Simulation summary

According to PET-OMat-S (machine-learned potential), titanium vanadium oxide (TiVO4) (No. 65) has a volume of 10.5 Å³/atom.
At the PBE level, ordered AlSb0.25As0.75 (No. 215) (remark: doubtful) shows a static k value of 12.5.
According to PBE, a (10-10)-oriented surface of zirconium nitride (ZrN) (No. 194) (8.2 Å film) has a N(E) within ~0.2 eV of EF of 0.376 states/eV per atom.
According to PBE, Sn4Ge5Si5 (No. 1) has a N(E) within ~0.4 eV of EF of 0.043 states/eV per atom.
According to PBEsol, ScInO3 (R3c) has a unit cell dimension a of 5.402 Å, a cell parameter along the c axis of 14.41 Å, a mass density of 5.682 g/cc, a mean NN distance of 2.070 Å and a mean nearest-neighbour (NN) distance of scandium for a coordination number of 6 of 2.122 Å.
At the HSE06 level, the (11-20) surface of ScInN2 (R-3m) (9.9 Å film) shows a calculated E_gap of 1.30 eV.
At the r2SCAN level, a Cd_In center (next to 4 As) in ordered In0.4Ga0.6As0.8Sb0.2 (No. 160) (25% Cd) shows a unit cell dimension a of 4.172 Å, a cell parameter along the c axis of 52.05 Å, an average of the 4 shortest interatomic distances from the doping site of 2.641 Å and an atomic volume change ΔΩ/Ω0 of -0.466 %.
According to PET-OMAD-S (machine-learned potential), an Ag_Pt center in NiAs-type PtSb (No. 194) (1 in 16) has a substitution energy E_sub of 0.96 eV.
At the Stillinger-Weber (force field) level, Hg3ZnSe2S2 (Pm) shows a bulk modulus B0 of 64 GPa.
At the PBE level, zinc tin oxide (ZnSnO3) (No. 12) (remark: doubtful) shows a static k value of 14.4.
At the PBEsol level, a Zn_Ga center (site 2 of 2) in gallium aluminum nitride (Ga2AlN3) (No. 186) (1 in 16) shows a unit cell dimension a of 3.155 Å, a cell parameter along the c axis of 15.43 Å, an average of the 4 shortest interatomic distances from the doping site of 1.990 Å and an atomic volume change ΔΩ/Ω0 of 0.138 %.
At the PBE+D3(BJ) level, ordered Lu2Mg0.5Hg0.5S4 (No. 216) shows an effective mass of electrons of 0.18 m0.
According to MS2, In substituting for Ge (4-fold site) in γ-Ge3N4 (Fd-3m) (16.7% In) has a net spin magnetization integrated over the cell of 1 μ_B and a largest local spin magnetic moment μ_spin of 0.079 μ_B.
At the PBE level, a V_Al^0 center in intermetallic MgAu2Al (No. 194) (32-atom cell) shows a N(E) within ~0.4 eV of EF of 0.260 states/eV per atom.
At the PBEsol level, an atomically thin sheet of vanadium chromium chloride (VCrCl6) (remark: doubtful: the cell and its end members may not have kept one structure) shows a mixing enthalpy ΔH_mix with respect to CrCl3 and VCl3 in the same 2D structure of 14.02 meV per atom.
According to LDA, an atomically thin sheet of HfSSe (No. 156) (3 layers) has an energy of cleavage of 0.22 J/m2.